| Compound | System | Theory | Remark | Shortest distance from the molecule's Mo to an inhibitor's O [Å] | Height of the precursor's Mo above the undisturbed layer's top heavy atom [Å] | Net Bader charge of the adsorbed molecule [e] |
|---|---|---|---|---|---|---|
| amorphous SiO$_2$ with 4.1×10¹⁴ OH/cm² | MoCl5 adsorbed on a full inhibitor layer of butyltrihydroxysilane (bound by Si(nBu)(OH)3 + H* → SiC4H11O2* + H2O; 2.8 per nm²), A = 1.45 nm² per cell | r2SCAN+rVV10 | one patch of a glass that a learned potential made; the slab has a lower form | 2.22 | -0.2 | -0.10 |